Task: estimate the HSE06 result for CrVO4-type PVO4 (Cmcm) (spins up-down-up-down).
Answer: net magnetization 0.00 μB per atom

Q: What does PET-OMat-S (machine-learned potential) give for Al₅In₂As₄P₃ (R3m) (remark: without LO-TO splitting)?
A: The maximum zone-center phonon frequency (no LO-TO splitting) is 428 cm^-1.

Task: estimate the HSE06 result for YAl3N4 (R3m).
Answer: computed E_gap 3.75 eV

Q: What does MACE-MPA-0 (machine-learned potential) give for CuNiLa₂Ge₂ (P6̄m2) (-1% biaxial strain in the (0001) plane)?
A: The strain energy is 1.671 meV per atom and the average in-plane stress (tensile positive) is -1.238 GPa.

Q: What does rev-vdW-DF2 give for GaIn₃Se₃S (R3m) (+1.2% shear strain between [11-20] and [0001])?
A: The computed lowest direct band-gap energy E_dir is 0.247 eV.

Q: What does r2SCAN give for W₄Nb₂TaNi (C2/m)?
A: The V/N is 16.1 Å^3/atom.

Q: What does EAM (force field) give for PdPtFe₆ (Cm)?
A: The VRH shear modulus G is 42.77 GPa, the isotropic Young's modulus in the Voigt–Reuss–Hill (VRH) scheme is 117.0 GPa, the maximum zone-centre vibrational frequency of the computational cell is 257.2 cm^-1, the energy relative to the ordered P4/mmm structure is -1.855 meV per atom, the Poisson's ratio from the Hill-averaged bulk and shear moduli is 0.368 and the longitudinal acoustic velocity (polycrystalline average) is 4.365 km s⁻¹.

Task: estimate the BEEF-vdW result for GaVCu₂O₄ (P6̄m2).
Answer: ΔH_f -1.49 eV atom⁻¹